| Compound | Symmetry | System | Functional | Distance from the Ag atom to its nearest neighbour, Ge (charge 0) [Å] | Displacement of the Ag atom from the lattice site (charge 0) [Å] | Distance from the Ag atom to its nearest neighbour, Ge (charge -1) [Å] | Displacement of the Ag atom from the lattice site (charge -1) [Å] | Distance from the Ag atom to its nearest neighbour, Ge (charge -2) [Å] | Displacement of the Ag atom from the lattice site (charge -2) [Å] |
|---|---|---|---|---|---|---|---|---|---|
| zinc-blende GeSi | F-43m, No. 216 | point defect Ag_Si | DFT (r2SCAN) | 2.44 | 0.02 | 2.42 | 0.02 | 2.41 | 0.04 |